First-principles data

Ge(110), with one H on each top Ge atom, etch step (*Ge)(*GeH)2GeH → the surface without it + GeH2(g) (GeH2 leaving, with its neighbour's H), 1.36 nm² cell / HSE06-D3(BJ)//r2SCAN+rVV10 (remark: r2SCAN+rVV10 missed its lab check on desorption; for the first to leave a perfect terrace) / reaction energy to separated products: 5.03 eV
In-Zn-O in the amorphous phase (In:Zn at. ratio 1:2), O atom (neighbours Zn at 1.85 Å (which has 3 O), Zn at 1.97 Å (4 O), In at 2.11 Å (5 O), In at 2.46 Å (6 O)), quench 7, defect-free, rearranged to lower energy, 1 eV broadening, energies calibrated to expt. ZnO peak / r2SCAN with half a core hole (remark: such values missed their lab check; a learned potential made the glass) / O K-edge absorption threshold (taken at a cross-section of 0.25 Mb): 531.25 eV / absorption-weighted mean photon energy ⟨E⟩ at the O K edge from 528 to 548 eV: 538.70 eV / energy of the 1st of 2 peaks in the oxygen K-edge X-ray absorption spectrum: 532.5 eV / O K-edge NEXAFS peak energy (2nd peak out of 2): 537.7 eV
C (Fd-3m), N on C's site next to Sn on C's site, charge 0, spin 1/2, about Cs symmetry, nucleus: C with 4 C at 1.53 to 1.55 Å, 2.34 Å from the atom with the most spin, mean of 2 alike / HSE / ¹³C hyperfine A-tensor eigenvalue closest to zero: 37.4 MHz / intermediate-magnitude principal value of the ¹³C hyperfine tensor: 37.7 MHz / largest-magnitude principal component of the carbon-13 HFC tensor: 48.5 MHz / core contribution to A_iso(¹³C): -2.76 MHz
a C vacancy near the interface of nitrided SiO2 on the polar faces of 4H-SiC, 5.8 Å into the 4H-SiC from interface 2, the C face, (000-1), of 4H-SiC against nitrided SiO2, at a site bonded to 4 Si / HSE (remark: one site in one model; this method missed its lab check) / U_eff (q = +1): 0.11 eV / U_eff (q = 0): 1.17 eV / U_eff (q = -1): -0.07 eV
Ca-doped GaAs (F-43m, 6.9×10²⁰ cm⁻³, 3.12% of Ga sites substituted), non-SOC calculation, ordered array of neutral impurities, host at its undoped r2SCAN lattice constants / LAK on r2SCAN geometries (remark: not checked against measurements) / E_VBM − EF (pristine host, rigid bands, equal hole concentration): 0.222 eV / DOS(EF) of the pristine host under equivalent rigid-band hole doping: 4.9e+21 per eV per cm³
monoclinic ZrO2 (P21/c), N on O's site next to Ta on Zr's site, charge +1, spin 1/2, on the O site with 3 Zr at a mean 2.09 Å, about C1 symmetry, nucleus: Zr with 6 O at 2.03 to 2.26 Å and 1 N at 2.25 Å, 2.25 Å from the atom with the most spin / DD-PBE0 on HSE06 geometries (remark: this charge is never the stable one) / net unpaired spin inside the atomic Voronoi polyhedron: -0.008 electrons
OsAl (Pm-3m), Mn on Os's site / r²SCAN / Mn Bader charge: 0.15 e / local magnetic moment on Mn: 3.27 μB / trace of the relaxation volume tensor: 1.0 Å^3 / shortest Mn-Al interatomic distance: 2.65 Å / shortest Mn-Os interatomic distance: 2.95 Å
amorphous HfO₂ with 6.7 OH groups/nm², F atom (bonded to Ti; accepting an H bond from O; one of 3 alike) of intact adsorbed TiF4, 0.84 nm⁻² coverage / r2SCAN ΔSCF on r2SCAN+rVV10 geometries (remark: not checked against measurements; one small patch, and a learned potential made the glass; partly dissociated, with a bond stretched by over 18%; a bond of the surface opens) / F 1s binding energy minus that of F bonded to Ti in gaseous TiF₄: -3.37 eV / F 1s BE shift, initial-state part (reference: F bonded to Ti in gas-phase TiF₄): -1.98 eV / final-state contribution to the F 1s core-level shift relative to F bonded to Ti in gas-phase TiF₄: -1.39 eV
adlayer of EtCp on Al-terminated NiAl(100), supercell area of 1.49 nm² / r2SCAN+rVV10//rev-vdW-DF2 (remark: not checked against measurements) / ΔEf per adsorbate at 4.7 nm^-2 vs. CH₄(g) and H₂(g), mean: 6.91 eV
the reaction CH3F* → CH3* + F* on Si/Ti-terminated C54-TiSi2(131) (axes a < b < c) / RPBE//rev-vdW-DF2 (remark: a structure isn't fully relaxed) / energy barrier for the surface reaction from the adsorbed initial state: 0.45 eV / saddle-point energy with respect to the gaseous reactant: 0.10 eV
α-cristobalite SiO2(101) with 4.9 OCH3 per nm², Cl atom (bonded to C of the surface) of reacted BCl3 (split into BCl2 (on O) and CH3Cl (with CH3 from the slab, with no bond to the surface)), coverage 0.61 per nm² / r2SCAN ΔSCF on r2SCAN+rVV10 geometries (remark: not checked against measurements; other products may be lower) / Cl 2p3/2 binding energy minus that of Cl bonded to B in gaseous BCl₃: -2.19 eV / Cl 2p3/2 BE shift, initial-state part (reference: Cl bonded to B in gas-phase BCl₃): -1.42 eV / final-state contribution to the Cl 2p3/2 core-level shift relative to Cl bonded to B in gas-phase BCl₃: -0.77 eV
missing O atom with H added, near the boundary of amorphous La₂O₃ on amorphous SiO₂, depth in a-La₂O₃ = 0.5 Å, relative to interface 1 / HSE (remark: one site in one model; the passivant doesn't stay bonded at the defect) / spin-only total magnetic moment of the supercell, charge state +2: 1 μB / shortest interatomic distance from the H atom to a bonded neighbour, O, charge state +2: 0.963 Å / IAO-based partial atomic charge on H at total charge +2: 0.38 e / Hirshfeld spin population of the most spin-polarized atom, Si, charge state +2: 0.67 μB
InGaZnO₄ (indium gallium zinc oxide) (P2/m), Zn–vacancy complex (Zn_Ga–V_O), Ga and Zn ordered in rows, charge 0, spin 1/2, on the O site with 2 Ga and 2 Zn at a mean 1.99 Å, about Cs symmetry, nucleus: In with 6 O at 2.15 to 2.21 Å, 3.57 Å from the atom with the most spin, mean of 2 alike / r2SCAN on HSE06 geometries (remark: this charge is never the stable one) / CQ(¹¹⁵In): 135 MHz / net unpaired spin inside the atomic Voronoi polyhedron: 0.003 electrons
amorphous Al₂O₃ capped with amorphous ZrO₂, Zr atom (bonded to 7 O at 2.03 to 2.60 Å; 2.4 Å from the defect's centre; 3.9 Å into the amorphous ZrO2 from the interface) at an O vacancy (charge 0; 4.1 Å into the amorphous ZrO2 from the interface) in a stack / PBEsol ΔSCF on HSE06 geometries (remark: atoms' shifts narrowly missed their lab check; one small model of the interface; includes a wider rearrangement of the stack) / defect-induced shift in the Zr 3d binding energy of the same atom: -1.18 eV / ΔEB^initial(Zr 3d) vs. the same atom without the defect: -0.52 eV / contribution of final-state screening to the zirconium 3d XPS shift compared with the same atom without the defect: -0.66 eV
clean (10-10) surface of β-Si₃N₄, C atom (bonded to 3 H and C) of intact adsorbed EtOH, 0.76 nm⁻² coverage / PBEsol ΔSCF on r2SCAN+rVV10 geometries (remark: its lab check passed, but had no case like this; a bond of the surface opens) / C 1s core-level binding energy (CLBE, from the surface's pre-adsorption vacuum level, aligned to one measured peak): 291.26 eV
amorphous Al₂O₃ with 7.2 OH groups/nm², Ta atom (bonded to 5 N, and to O of the surface) of intact adsorbed Ta(NMe2)5, 0.45 nm⁻² coverage / PBEsol ΔSCF on r2SCAN+rVV10 geometries (remark: not checked against measurements; one small patch, and a learned potential made the glass; the surface is metastable, as it has a lower form; partly dissociated, with a bond stretched by over 18%; at best metastable, as a reacted form is lower; a bond of the surface opens; less sure for a transition metal in a compound) / Ta 4f7/2 binding energy shift with respect to the Ta atom bonded to 5 N in Ta(NMe2)5 vapour: -0.01 eV